Computed values

Crystal	Space group	Case	Theory	Result
ordered SnSe0.75S0.25	Cm	-	DFT (PBEsol)	D_calc 4.993 g/cm^3; mean NN distance 2.674 angstrom; a 15.79 angstrom; lattice parameter b 3.857 angstrom; lattice constant c 11.29 angstrom; cell angle beta (conventional cell) 134.0 °
NbMoSi2	P3m1	-	DFT (PBEsol)	density of states within about 0.2 eV of the Fermi energy 0.509 states/eV per atom; isotropic shear modulus μ (Hill approximation) 48.18 GPa; Young's modulus (Voigt–Reuss–Hill average) 133.3 GPa; C11 188.4 GPa; C12 171.8 GPa; C13 191.2 GPa
LuNi2B2C	I4/mmm	uniaxial strain ε = +0.5% along [001]	SCAN	density of states within about 0.2 eV of the Fermi energy 0.493 states/eV per atom; strain energy 0.267 meV atom⁻¹; uniaxial stress (+ tensile, − compressive) 1.572 GPa
AlB4P3As2	R3m	-	PET-OMAD-S (machine-learned potential)	bulk modulus B 123 GPa